At the DFT (r2SCAN) level, the (101) surface plane of Zn3TeS2 (space group No. 9) (top layer Zn, then ZnTeS2, from the bulk band edges) shows an E_vac − E_VBM of 5.8 eV.
At the hybrid DFT (HSE06) level, the (001) surface plane of Y4N2Te3 (space group No. 14) (top layer Te, then 2 Te, from the bulk band edges) shows an E_vac − E_VBM of 5.6 eV.
According to r2SCAN+U, the (10-11) surface of SrCoRuO6 (space group P312) (ending in 2 O over Co, from the bulk band edges) has an E_vac − E_VBM of 6.4 eV.
According to hybrid DFT (HSE06), the (100) surface plane of Ag3AsS4 (space group No. 218) (top layer half a layer of Ag, then 2 S, from the bulk band edges) has an E_vac − E_VBM of 5.9 eV.
According to hybrid DFT (HSE06), the (110) surface plane of ordered Hg0.5Cd0.5S (space group No. 33) (top layer CdS, then CdS, from the bulk band edges) has an E_vac − E_VBM of 6.3 eV.
According to hybrid DFT (HSE06), the (10-10) surface plane of CsPb(CO3)F (space group No. 187) (top layer PbF, then O, from the bulk band edges) has an E_vac − E_VBM of 6.6 eV.
At the r2SCAN+rVV10 level, the (112) surface plane of ordered InAs0.5P0.5 (space group No. 115) (top layer In2AsP, then In2AsP, from the bulk band edges) shows an E_vac − E_VBM of 5.2 eV.
According to DFT (r2SCAN), the (11-20) surface plane of CaZnOS (space group No. 186) (top layer CaZnOS, then CaZnOS, from the bulk band edges) has an E_vac − E_VBM of 5.3 eV.
At the DFT (r2SCAN) level, the (001) surface plane of scheelite LaNbO4 (top layer 2 O, then LaNb, from the bulk band edges) shows an E_vac − E_VBM of 7.3 eV.
According to hybrid DFT (HSE06), the (01-12) surface plane of GaMoF6 (space group No. 148) (top layer F, then 2 F, from the bulk band edges) has an E_vac − E_VBM of 8.7 eV.
According to DFT (r2SCAN), the (010) surface plane of Ag3SnP7 (space group No. 11) (top layer AgSnP, then Ag, from the bulk band edges) has an E_vac − E_VBM of 4.5 eV.
According to hybrid DFT (HSE06), the (010) surface of Na2UO4 (space group Pbam) (ending in NaO over O, from the bulk band edges) has an E_vac − E_VBM of 6.1 eV.